Simulation summary

Calculations on NiLi (R-3m) (in the MgNi lattice) with PBEsol+DMFT yield a calculated band gap Eg of 0.0 eV.

Calculations on WF₃ (C2/m) with DFT-HSE06 yield a calculated band gap Eg of 1.1 eV.

Calculations on AlGaNP (P3m1) (ε_[0001] = +1.5%, uniaxial) with DFT-PBEsol yield a calculated band gap Eg of 0.0 eV.

With DFT-PBEsol, we obtain for SnMg₄Se₅ (Immm) a calculated band gap Eg of 0.4 eV.